Computed values

Q: What does optB86b-vdW give for single-layer H-WTe2 atop polar single-layer CuInP2S6 (√3×√3 on 1×1 cells, rotated by 30°, the polar layer strained to fit, as the polar layer's dipole switches from away from H-WTe2 to toward it) (remark: not checked against measurements; sensitive to the choice of valence shells)?
A: The energy difference per unit area (final minus initial) is -1.34 meV/Å^2.